| formula | system | theory | remark | surface energy [J/m2] |
|---|---|---|---|---|
| Y₂Si₃N₄O₃ melilite(1 0 0) | 7.6 Å thick film | LAK | doubtful: it includes the strain energy of another functional's geometry | 2.70 |